Simulation summary

1. the reaction CCHCHCHCO* → CCHCHCHC* + O* on Rh(100): optB88-vdW//rev-vdW-DF2 (remark: the same calculation in rev-vdW-DF2 missed its lab check) activation barrier relative to the adsorbed reactant 0.85 eV
2. elementary step CH3CH(CH3)OH* → CH3C(CH3)OH* + H* on F-covered Mo(110) with 10.7 preadsorbed F atoms per nm², simulation cell of 1.12 nm² in the surface plane: rev-vdW-DF2 (remark: this method missed its lab check on clean surfaces' barriers; the layer has a lower arrangement that the search missed; the barrier may be too high, as the path starts above the reactants' lowest state; the barrier may be too low, as DFT didn't follow the whole path) activation barrier relative to the adsorbed reactant 1.62 eV
3. *CH3CH2I → *C2H5 + *I over Pt(111): r2SCAN+rVV10//rev-vdW-DF2 (remark: the same calculation in rev-vdW-DF2 missed its lab check; further bonds break past the saddle) activation barrier relative to the adsorbed reactant 0.25 eV, ETS relative to the gas-phase reactant -1.23 eV
4. reaction Ru(C6H6)(chd)* → Ru(chd)* + C6H6* on Al-terminated RuAl(100) precovered with 6.2 CH3 per nm², 1.61 nm² cell, chd: 1,3-cyclohexadiene: rev-vdW-DF2 (remark: this method missed its lab check on clean surfaces' barriers) activation barrier relative to the adsorbed reactant 1.79 eV, ETS relative to the gas-phase reactant 1.01 eV